With rigid-ion Morse (force field), we obtain for monoclinic GeSi3O8 (C2, No. 5) (uniaxial strain ∥ [100]: -2.4%) an elastic strain energy of 1.125 meV atom⁻¹ and an axial stress under uniaxial loading (tensile positive) of -1.034 GPa.
Calculations on Bi2Se3 (Pnma) (+1% biaxial strain in the (100) plane) with GFN1-xTB (tight binding) yield an elastic strain energy of 1.743 meV atom⁻¹ and a mean in-plane stress (negative in compression) of 1.093 GPa.
Calculations on HfZrO4 (Cmmm) (+1% uniaxial strain along [100]) with PET-MAD-S 1.6 (machine-learned potential) yield an elastic strain energy of 1.499 meV atom⁻¹ and an axial stress under uniaxial loading (tensile positive) of 3.774 GPa.
With MACE-MPA-0+D3(BJ) (machine-learned potential), we obtain for trigonal Hf3Zr2S10 (P-3m1, No. 164) (shear strain of +4.5% between the [1-100] and [11-20] directions) an elastic strain energy of 8.430 meV atom⁻¹ and a shear stress τ of 2.736 GPa.
Calculations on monoclinic Ti4MoAl3 (Cm, No. 8) (-3% (100) biaxial strain) with PBEsol yield an elastic strain energy of 18.74 meV atom⁻¹ and a mean in-plane stress (negative in compression) of -4.493 GPa.
With SevenNet-l3i5 (machine-learned potential), we obtain for monoclinic Ga3AlN4 (Cm, No. 8) (-1% (010) biaxial strain) an elastic strain energy of 2.493 meV atom⁻¹ and a mean in-plane stress (negative in compression) of -3.501 GPa.
Calculations on tetragonal BaSrBi (I4/mmm, No. 139) (+2% (001) biaxial strain) with PBEsol yield an elastic strain energy of 3.081 meV atom⁻¹ and a mean in-plane stress (negative in compression) of 0.598 GPa.
Calculations on zinc-blende HgSe (ε_biax = +2.4% in the (001) plane, all other strains zero) with LDA yield an elastic strain energy of 11.14 meV atom⁻¹ and a mean in-plane stress (negative in compression) of 2.527 GPa.